DFT results

Cu4Zr3Pd in No. 229 by PBEsol (remark: doubtful: the cell and its end members may not have kept one structure) → energy relative to the composition-weighted average of CuZr and CuPd in their Pm-3m forms 6.948 meV atom⁻¹